Calculated properties

1. (0001)-oriented FeN3Sr3 surface (P6_3/m): r2SCAN meta-GGA (remark: on (0001), N next to Sr, H to N and Sr) barrier to splitting adsorbed NH3 in r2SCAN 0.17 eV, transition-state energy for splitting NH3 in r2SCAN -0.543 eV
2. (100)-oriented NdSbSe surface (Pnma): r2SCAN meta-GGA (remark: on (100), N next to Nd, H to Se) barrier to splitting adsorbed NH3 in r2SCAN 2.14 eV, barrier to splitting gaseous NH3 in r2SCAN 1.12 eV, energy of NH3's fragments side by side in r2SCAN 1.09 eV, transition-state energy for splitting NH3 in r2SCAN 1.123 eV
3. Ta3GeN (Cmcm), (130) surface: r2SCAN meta-GGA (remark: on (130), next to Ta) barrier to splitting adsorbed NH3 in r2SCAN 1.09 eV, energy of NH3's fragments side by side in r2SCAN -1.28 eV, transition-state energy for splitting NH3 in r2SCAN -0.012 eV
4. (100)-oriented CdEu3O surface (Pm-3m): r2SCAN meta-GGA (remark: on the Eu2O side of (100), N next to Eu, H to Eu and O) barrier to splitting adsorbed NH3 in r2SCAN 0.71 eV, barrier to splitting gaseous NH3 in r2SCAN 0.15 eV, transition-state energy for splitting NH3 in r2SCAN 0.15 eV
5. (110)-oriented Hf2MoTl surface (Fm-3m): r2SCAN meta-GGA (remark: on (110), N next to Hf and Mo, H to Mo) barrier to splitting adsorbed NH3 in r2SCAN 0.72 eV, transition-state energy for splitting NH3 in r2SCAN -0.49 eV
6. (111)-oriented Eu3Ge5 surface (Cmcm): r2SCAN meta-GGA (remark: on (111), N next to Eu, H to Eu and Ge) barrier to splitting adsorbed NH3 in r2SCAN 0.90 eV, barrier to splitting gaseous NH3 in r2SCAN 0.14 eV, energy of NH3's fragments side by side in r2SCAN -0.73 eV, transition-state energy for splitting NH3 in r2SCAN 0.141 eV
7. (010)-oriented Ca7O2Pb3 surface (Cmmm): r2SCAN meta-GGA (remark: on (010), N next to Ca, H to Ca and Pb) barrier to splitting adsorbed NH3 in r2SCAN 1.50 eV, barrier to splitting gaseous NH3 in r2SCAN 0.66 eV, transition-state energy for splitting NH3 in r2SCAN 0.665 eV
8. (011)-oriented HfOZr surface (P2_1/c): r2SCAN meta-GGA (remark: on (011), next to Hf) barrier to splitting adsorbed NH3 in r2SCAN 0.62 eV, transition-state energy for splitting NH3 in r2SCAN -0.511 eV
9. Sc6SiS5 (C2/m), (10-1) surface: r2SCAN meta-GGA (remark: on (10−1), N next to Sc, H to Sc and Si) barrier to splitting adsorbed NH3 in r2SCAN 1.12 eV, barrier to splitting gaseous NH3 in r2SCAN 0.20 eV, energy of NH3's fragments side by side in r2SCAN -0.37 eV, transition-state energy for splitting NH3 in r2SCAN 0.199 eV
10. (10-10)-oriented InN2Zr3 surface (P6_3/mmc): r2SCAN meta-GGA (remark: on (10−10), next to Zr) barrier to splitting adsorbed NH3 in r2SCAN 0.84 eV, energy of NH3's fragments side by side in r2SCAN -1.78 eV, transition-state energy for splitting NH3 in r2SCAN -0.117 eV
11. (001)-oriented Bi5La9O5 surface (P4/n): r2SCAN meta-GGA (remark: on (001), next to La) barrier to splitting adsorbed NH3 in r2SCAN 1.36 eV, barrier to splitting gaseous NH3 in r2SCAN 0.62 eV, energy of NH3's fragments side by side in r2SCAN -1.36 eV, transition-state energy for splitting NH3 in r2SCAN 0.624 eV
12. CaSmGa (Pnma), (210) surface: r2SCAN meta-GGA (remark: on (210), N next to Ca and Sm, H to Sm) barrier to splitting adsorbed NH3 in r2SCAN 0.53 eV, transition-state energy for splitting NH3 in r2SCAN -0.345 eV
13. (001)-oriented As5O5Sc9 surface (P4/n): r2SCAN meta-GGA (remark: on the O side of (001), next to Sc) barrier to splitting adsorbed NH3 in r2SCAN 1.06 eV, barrier to splitting gaseous NH3 in r2SCAN 0.32 eV, energy of NH3's fragments side by side in r2SCAN -2.18 eV, transition-state energy for splitting NH3 in r2SCAN 0.324 eV
14. (11-20)-oriented CoCu3Ga6 surface (P3m1): r2SCAN meta-GGA (remark: on (11−20), N next to Co and Ga, H to Co) barrier to splitting adsorbed NH3 in r2SCAN 1.30 eV, barrier to splitting gaseous NH3 in r2SCAN 0.70 eV, transition-state energy for splitting NH3 in r2SCAN 0.7 eV
15. (001)-oriented GeNbSb surface (P4/nmm): r2SCAN meta-GGA (remark: on (001), N next to Nb, H to Sb) barrier to splitting adsorbed NH3 in r2SCAN 1.53 eV, barrier to splitting gaseous NH3 in r2SCAN 1.30 eV, energy of NH3's fragments side by side in r2SCAN 0.99 eV, transition-state energy for splitting NH3 in r2SCAN 1.304 eV
16. HfCuSi (Pnma), (210) surface: r2SCAN meta-GGA (remark: on (210), N next to Hf, H to Hf and Si) barrier to splitting adsorbed NH3 in r2SCAN 1.16 eV, energy of NH3's fragments side by side in r2SCAN -0.99 eV, transition-state energy for splitting NH3 in r2SCAN -0.313 eV